Simulation summary

| compound | system | method | remark | result |
|---|---|---|---|---|
| wurtzite (B4) ZnO with a bare (10-10) surface | surface Zn atom (bonded to 3 O, and to O of the adsorbate; level with the adsorbate-free surface's top heavy atom) beside intact adsorbed EtOH, coverage 0.75 × 10¹⁴ cm⁻² | PBEsol ΔSCF on r²SCAN+rVV10 geometries | its calibration, in a metal, may not carry over | BE(Zn 2p3/2) relative to E_vac of the surface prior to adsorption (single-line experimental calibration) 1026.24 eV |
| O/TiN(111) (1 ML in bulk-continuation N sites, 1/3 of the O present as OH) | Zn atom (in C2H5Zn; bonded to C, and to 3 O of the surface) of the adsorbed product of the step O-H* + ZnEt2 → O-ZnEt* + C2H6, coverage 1.08 × 10¹⁴ cm⁻² | PBEsol ΔSCF on r²SCAN+rVV10 geometries | its lab check passed, but had no case like this; an idealized termination; its calibration, in a metal, may not carry over; the product may have lower forms | Zn 2p3/2 BE (vs. E_F, one-point calibration to experiment) 1022.23 eV |